In₅N₄Sb (R3m) was studied in DFT-r2SCAN, where its density of states within about 0.2 eV of the Fermi energy equals 0.126 states/eV per atom.

α-O₄Sr₂V (+0.8% biaxial strain in the (100) plane) was studied in AM05, where its density of states within about 0.2 eV of the Fermi energy equals 0.322 states/eV per atom, its spin polarization P close to the Fermi level equals 82.23 % and its largest atomic spin magnetic moment equals 0.753 Bohr magnetons.

Sc3BC3 (P4/mmm) was studied in HISS, where its density of states within about 0.2 eV of the Fermi energy equals 0.083 states/eV per atom.

Within DFT-r2SCAN, IrMo₃Nb₄ (Pmmm) is found to have a density of states within about 0.2 eV of the Fermi energy of 0.575 states/eV per atom.

Ca₃GaZn₂ (P4/mmm) was studied in DFT (LDA), where its density of states within about 0.2 eV of the Fermi energy equals 0.546 states/eV per atom.

Within r2SCAN+SOC, CHf₂ (P-31m) is found to have a density of states within about 0.2 eV of the Fermi energy of 0.802 states/eV per atom.

Within DFT-r2SCAN, BaLaCu2Sn2 (P-3m1) is found to have a density of states within about 0.2 eV of the Fermi energy of 0.656 states/eV per atom, a Drude plasma energy ħω_p averaged over directions of 2.730 eV, a Drude plasma frequency for light polarized in the basal plane of 2.968 eV, an intraband plasma frequency ω_p (E ∥ c) of 2.177 eV, a ⟨ρλ⟩ (orientational average) of 27.42 10⁻¹⁶ Ω m² and a resistivity–mean free path product in the basal plane of 24.40 10⁻¹⁶ Ω m².

Within HSEsol, MoV₂W (Fm-3m) (at 3 GPa) is found to have a density of states within about 0.2 eV of the Fermi energy of 0.579 states/eV per atom and a Fermi-surface average of v_F of 7.547 10⁵ m/s.

Within WC, RuScTi (P-62m) is found to have a density of states within about 0.2 eV of the Fermi energy of 1.190 states/eV per atom.

Ca₂FeO₃ (Immm) (on the lattice of Sr2FeO3) was studied in DFT (LDA), where its density of states within about 0.2 eV of the Fermi energy equals 0.570 states/eV per atom, its spin polarization P close to the Fermi level equals -81.93 % and its largest atomic spin magnetic moment equals 2.425 Bohr magnetons.

Within DFT (LDA), CoCuP (P4/nmm) is found to have a density of states within about 0.2 eV of the Fermi energy of 0.768 states/eV per atom and a largest atomic spin magnetic moment of 0.000 Bohr magnetons.

Cd₃SSe₃Sn (R3m) (at 1.5 GPa) was studied in DFT-r2SCAN, where its density of states within about 0.2 eV of the Fermi energy equals 0.103 states/eV per atom.